First-principles data

We ran rev-vdW-DF2//r2SCAN+rVV10 on the reaction [C4H11O3Si]* + Mo(CO)6 → [C4H11O3Si]Mo(CO)5* + CO at a full inhibitor layer of butyltrihydroxysilane (bound by Si(nBu)(OH)3 → SiC4H11O3* + ½ H2; 5.6 per nm²), less one molecule per cell, on clean (100)-oriented TiN surface (in-plane cell area 1.78 nm²) (remark: not checked against measurements) and found that its ΔE, separated reactants → adsorbed products is 1.76 eV.
When the reaction O-[C4H12NSi]* + MoO2Cl2 → O-MoOCl2(O[C4H12NSi])* at a full inhibitor layer of bis(dimethylamino)dimethylsilane (bound by SiMe2(NMe2)2 + H* → SiC4H12N* + C2H7N; 1.7 per nm²) on a-HfO2 slab with 6.7 surface OH per nm² (in-plane cell area 1.19 nm²) is calculated with optB88-vdW//r2SCAN+rVV10 (remark: not checked against measurements; one patch of a glass that a learned potential made), the ΔE, separated reactants → adsorbed products is -1.14 eV.
When the reaction RuO4 → RuO4* (between the inhibitors) at a full inhibitor layer of butanoic acid (bound by nPrCOOH → C4H7O2* + ½ H2; 6.3 per nm²) on bare Ru(0001) (1.57 nm² cell) is calculated with r2SCAN+rVV10 (remark: not checked against measurements; the inhibitors move aside, over an unknown barrier), the ΔE, separated reactants → adsorbed products is -3.04 eV.
When the reaction C3H4F3S* → C3H4F3* + S* at a full inhibitor layer of CF3C2H4SH (bound by CF3C2H4SH → C3H4SF3* + ½ H2; 6.1 per nm²) on bare W(110) slab (in-plane cell area 1.48 nm²) is calculated with optB88-vdW//r2SCAN+rVV10 (remark: r2SCAN+rVV10 missed its lab check on layers' densities and losses; the products may lie far above their lowest places), the heat of reaction at the DFT energy level (ΔE), to adsorbed products is -0.35 eV.
We ran rev-vdW-DF2//r2SCAN+rVV10 on the reaction O-H* + Mo(C6H6)2 → O-Mo(C6H6)(C6H6·H)* on amorphous MoO3 with 4.1 × 10¹⁴ OH/cm² (model of Mo native oxide) (in-plane cell area 1.46 nm²) (remark: not checked against measurements; a structure isn't fully relaxed; one patch of a glass that a learned potential made) and found that its ΔE, separated reactants → adsorbed products is -1.66 eV.
We ran HSE06-D3(BJ)//r2SCAN+rVV10 on the reaction O-H* + MoCl5 → O-MoCl4* + HCl at a full inhibitor layer of benzoic acid (bound by PhCOOH + OH* → C7H5O2* + H2O; 3.4 per nm²) on a-SiO2 slab with 4.1 surface OH per nm² (in-plane cell area 1.45 nm²) (remark: not checked against measurements; one patch of a glass that a learned potential made; the slab has a lower form) and found that its ΔE, separated reactants → adsorbed products is 0.52 eV and its overall reaction energy, separated reactants to separated products is 0.92 eV.